Calculated properties

Ti5O8 [P1] was studied in r2SCAN+U, where its net magnetization equals 0.00 Bohr magnetons per atom.
Within r2SCAN, ordered Sn0.75Ge0.25 [P-4m2, tetragonal] is found to have a volumetric mass density of 5.55 g/cc, an energy above the lowest-energy combination of other phases of 40 meV per atom, a cohesion energy of 3.38 eV per atom and an electronic DOS g(EF) of 0.04 per eV per atom.
Within r2SCAN, Eu3Hf3Sb4 [P-31m, trigonal] is found to have an enthalpy of formation of -0.79 eV per atom.
Within r2SCAN+U, V3As2O9 [P4bm] is found to have an incompressibility of 44 GPa.
Cu4IrO4 [Pmmm, orthorhombic] was studied in r2SCAN, where its volumetric mass density equals 8.54 g/cc, its energy above the lowest-energy combination of other phases equals 50 meV per atom, its cohesion energy equals 4.42 eV per atom and its electronic DOS g(EF) equals 0.16 per eV per atom.
Within r2SCAN+rVV10, Sc3AsSe6 [C2/m, monoclinic] is found to have a calculated band gap Eg of 1.39 eV.
Within r2SCAN+U, AgVP2O7 [P21/c, monoclinic] is found to have a stabilisation energy of spiral magnetic order with respect to the lowest-energy collinear order of 0.0 meV per magnetic atom, a fraction of the spin-twist energy cost canceled by competing exchange interactions of 0.00 %, a departure from collinearity between the closest mutually rotated neighbouring moments in the spiral of 0.00 ° and a spin-spiral rotation angle per unit length of 0 ° per nm.
Y2Fe4SnGe3 [Amm2, orthorhombic] was studied in r2SCAN, where its energy above the lowest-energy combination of other phases equals 65 meV per atom and its electronic DOS g(EF) equals 0.46 per eV per atom.